Calculated properties

r2SCAN gives Al5Cu2Hf (I4/mmm) a σ_abs/V for a small spherical nanoparticle in water at λ = 400–700 nm of 10 μm²/μm³ and a σ_abs/V for a small spherical nanoparticle in water at λ = 700–1350 nm of 4.9 μm²/μm³.